Formula; Space group; Theory; Result
TaNb6VSe4; I4mm; r2SCAN+D3(BJ); "density 8.300 g/cm³; mean distance to the nearest neighbour 2.686 Å; lattice constant a 4.746 Å; lattice constant c 19.63 Å; mean distance from Ta to its 14 nearest neighbours 3.001 Å; mean distance from V to its 14 nearest neighbours 2.996 Å"
Mg5CdO6; P-3m1; r2SCAN; "density 4.605 g/cm³; mean distance to the nearest neighbour 2.130 Å; lattice constant a 3.024 Å; lattice constant c 15.02 Å; mean distance from the Cd site to its 6 nearest neighbours 2.315 Å"
In3Ga2AsBi4; R3m; r2SCAN; "density 6.843 g/cm³; mean distance to the nearest neighbour 2.735 Å; lattice constant a 4.575 Å; lattice constant c 56.01 Å; mean distance from the Bi site to its 4 nearest neighbours 2.836 Å"
ZrNb2Si2C5; R3m; r2SCAN; "density 4.976 g/cm³; mean distance to the nearest neighbour 1.979 Å; lattice constant a 3.296 Å; lattice constant c 41.85 Å; mean distance from the Zr site to its 4 nearest neighbours 2.150 Å"
Cs2KInCl4; P2/m; r2SCAN; "density 3.146 g/cm³; mean distance to the nearest neighbour 3.267 Å; lattice constant a 8.163 Å; lattice constant b 4.707 Å; lattice constant c 8.174 Å; β of the conventional cell 109.3 °"
Mg3Zn2S3Se2; R3m; r2SCAN; "density 3.341 g/cm³; mean distance to the nearest neighbour 2.406 Å; lattice constant a 4.009 Å; lattice constant c 49.04 Å; mean distance from the Mg site to its 4 nearest neighbours 2.470 Å"
CsSr2SbO; P4/mmm; r2SCAN; "density 4.828 g/cm³; mean distance to the nearest neighbour 2.881 Å; lattice constant a 5.280 Å; lattice constant c 5.501 Å; mean distance from the Cs site to its 2 nearest neighbours 2.750 Å"
MnZnSi; I4/mmm; r2SCAN; "density 6.177 g/cm³; mean distance to the nearest neighbour 2.409 Å; lattice constant a 2.929 Å; lattice constant c 18.60 Å; mean distance from the Zn site to its 10 nearest neighbours 2.737 Å"
Pb3MgS4; Amm2; r2SCAN; "density 6.338 g/cm³; mean distance to the nearest neighbour 2.631 Å; lattice constant a 8.318 Å; lattice constant b 3.983 Å; lattice constant c 12.24 Å; mean distance from the Mg site to its first shell of neighbours 2.444 Å"
NbPt2Ge3; Pm; r2SCAN; "density 11.42 g/cm³; mean distance to the nearest neighbour 2.501 Å; lattice constant b 3.660 Å; β of the conventional cell 113.5 °; mean distance from the Nb site to its 7 nearest neighbours 2.723 Å"
Ta4Mo; R-3m; r2SCAN; "density 15.57 g/cm³; mean distance to the nearest neighbour 2.777 Å; lattice constant a 4.618 Å; lattice constant c 14.20 Å; mean distance from the Mo site to its 8 nearest neighbours 2.799 Å"
diphosphorus trisulfide; P21/c; r2SCAN+D3(BJ); "density 2.324 g/cm³; mean distance to the nearest neighbour 2.124 Å; lattice constant a 4.379 Å; lattice constant b 9.600 Å; lattice constant c 11.56 Å; β of the conventional cell 111.7 °"
BaSrMg2SiGe; Imm2; r2SCAN; "density 3.784 g/cm³; mean distance to the nearest neighbour 3.006 Å; lattice constant a 6.514 Å; lattice constant b 6.514 Å; lattice constant c 15.48 Å; mean distance from Si to its 4 nearest neighbours 2.806 Å"
LiSrZrAu; F-43m; r2SCAN; "density 6.740 g/cm³; mean distance to the nearest neighbour 3.129 Å; lattice constant a 7.225 Å; mean distance from the Sr site to its 8 nearest neighbours 3.129 Å"
CsPbIrH6; P3m1; r2SCAN; "density 6.335 g/cm³; mean distance to the nearest neighbour 1.898 Å; lattice constant a 5.155 Å; lattice constant c 6.131 Å; mean distance from the Cs site to its 9 nearest neighbours 3.031 Å"
ZnNi2In; P63/mmc; r2SCAN; "density 8.779 g/cm³; mean distance to the nearest neighbour 2.485 Å; lattice constant a 4.085 Å; lattice constant c 7.792 Å; mean distance from the Zn site to its 6 nearest neighbours 2.447 Å"